{"compound": "Y3RuO7", "space_group": "C2221", "method": "r²SCAN (on a learned potential's structures, which DFT didn't relax again where its forces were small, with any size correction from that potential's own relaxations)", "remark": "here with no correction for the supercell's size", "migration energy for vacancy-mediated O diffusion along the most favorable pathway [eV]": 1.03}
{"compound": "Mg3NiO4", "space_group": "Cmcm", "system": "ion: O, by: vacancy, directions: 1", "method": "r²SCAN+U (on a learned potential's structures, which DFT didn't relax again where its forces were small, with any size correction from that potential's own relaxations)", "migration energy for vacancy-mediated O diffusion along the most favorable pathway [eV]": 1.51}
{"compound": "TiRuO3", "space_group": "R-3", "system": "ion: O, by: vacancy, directions: 1", "method": "PBEsol (on a learned potential's structures, which DFT didn't relax again where its forces were small, with any size correction from that potential's own relaxations)", "remark": "here with no correction for the supercell's size", "migration energy for vacancy-mediated O diffusion along the most favorable pathway [eV]": 1.37}
{"compound": "santarosaite (CuB2O4)", "system": "ion: O, by: vacancy, directions: 1", "method": "r²SCAN+U (on a learned potential's structures, which DFT didn't relax again where its forces were small, with any size correction from that potential's own relaxations)", "migration energy for vacancy-mediated O diffusion along the most favorable pathway [eV]": 1.29}
{"compound": "gamma-LiFeO2", "space_group": "I41/amd", "system": "ion: O, by: vacancy, directions: 1", "method": "r²SCAN+U (on a learned potential's structures, which DFT didn't relax again where its forces were small, with any size correction from that potential's own relaxations)", "remark": "here with no correction for the supercell's size", "migration energy for vacancy-mediated O diffusion along the most favorable pathway [eV]": 0.96}
{"compound": "GdAlTiO5", "space_group": "P-1", "method": "r²SCAN+U (on a learned potential's structures, which DFT didn't relax again where its forces were small, with any size correction from that potential's own relaxations)", "remark": "here with no correction for the supercell's size", "migration energy for vacancy-mediated O diffusion along the most favorable pathway [eV]": 1.62}
{"compound": "CeTi2O6", "space_group": "C2/m", "system": "ion: O, by: vacancy, directions: 1", "method": "r²SCAN+U (on a learned potential's structures, which DFT didn't relax again where its forces were small, with any size correction from that potential's own relaxations)", "remark": "here with no correction for the supercell's size", "migration energy for vacancy-mediated O diffusion along the most favorable pathway [eV]": 0.48}
{"compound": "SrW6O12", "space_group": "R-3", "system": "ion: O, by: vacancy, directions: 1", "method": "r²SCAN (on a learned potential's structures, which DFT didn't relax again where its forces were small, with any size correction from that potential's own relaxations)", "migration energy for vacancy-mediated O diffusion along the most favorable pathway [eV]": 1.62}